DFT results

tetragonal ordered Ge0.9Si0.1 (space group I-4) | GFN1-xTB (tight binding) | second-order elastic constant C33 104.2 GPa | second-order elastic constant C44 40.18 GPa | ν (Hill average) 0.286 | empirically estimated Vickers hardness 5.154 GPa | v_L (polycrystal) 4.923 km s⁻¹ | polycrystalline shear wave velocity 2.696 km s⁻¹
orthorhombic AlGa4AsSb4 (space group Imm2) | PET-OMat-S (machine-learned potential) | lowest zone-centre optic mode frequency (negative when imaginary) 45.10 cm^-1
monoclinic Ti3Se4 (space group C2/m), +1.5% axial strain in the [001] direction | PBEsol | total magnetic moment per atom 0.00 μB/atom
orthorhombic PtTaSi (space group Pnma) | HSE06 (remark: doubtful: it includes the strain energy of another functional's geometry) | ΔH_f -0.85 eV per atom
trigonal PtNbHfS6 (space group P3m1), +1% axial strain in the [11-20] direction | LDA | average DOS within approximately ±0.2 eV of the Fermi level 0.286 states/eV per atom
orthorhombic CuAgIr4 (space group Amm2), -2.4% axial strain in the [010] direction | vdW-DF2 | average DOS within approximately ±0.2 eV of the Fermi level 1.159 states/eV per atom
monoclinic Co2Zr3Sc2 (space group C2/m) | r2SCAN | average DOS within approximately ±0.2 eV of the Fermi level 1.082 states/eV per atom
rhombohedral Sc2GeAt2 (space group R-3m), -1% (0001) biaxial strain | rev-vdW-DF2 | average DOS within approximately ±0.2 eV of the Fermi level 0.191 states/eV per atom | strain energy per atom 1.889 meV/atom | mean in-plane normal stress in the tension-positive convention -0.923 GPa
monoclinic NiPtCo6 (space group C2/m) | EAM (force field) | polycrystalline shear modulus in the Voigt-Reuss-Hill approximation 59.00 GPa | E_Hill 159.8 GPa | ν (Hill average) 0.354 | v_L (polycrystal) 4.867 km s⁻¹ | polycrystalline shear wave velocity 2.314 km s⁻¹ | Debye temperature from elastic constants 343.9 K
orthorhombic SnSr2O4 (space group Cmce) | PBEsol | a 5.715 Å | b-axis length 12.44 Å | c-axis length 5.843 Å | density ρ 5.724 g/cm³ | average nearest-neighbor distance 2.155 Å
orthorhombic AlGaSe3 (space group Cmc21), +1% axial strain in the [001] direction | BEEF-vdW (remark: doubtful: it relaxed to a cell whose proportions differ from the given one's by over 8%) | V/N 26.7 Å³ per atom
tetragonal AgPt2Cr (space group P4/mmm) | SevenNet-l3i5 (machine-learned potential) | polycrystalline shear modulus in the Voigt-Reuss-Hill approximation 49.38 GPa | E_Hill 135.2 GPa | ν (Hill average) 0.369 | v_L (polycrystal) 4.032 km s⁻¹ | polycrystalline shear wave velocity 1.837 km s⁻¹ | Debye temperature from elastic constants 246.7 K
monoclinic Sn3Pb4S6Se (space group Cm), -1% axial strain in the [010] direction | HSE06 | b-axis length 4.145 Å | density ρ 6.550 g/cm³ | average nearest-neighbor distance 2.797 Å
orthorhombic InCr2VB4 (space group Pmmm) | PBEsol | lowest zone-centre optic mode frequency (negative when imaginary) 96.88 cm^-1
MoVPt2Se8 (space group P2) | rev-vdW-DF2 | total magnetic moment per atom 0.05 μB/atom
tetragonal CdPb2SSe2 (space group I4mm), +0.8% (001) biaxial strain | PBEsol | V/N 25.8 Å³ per atom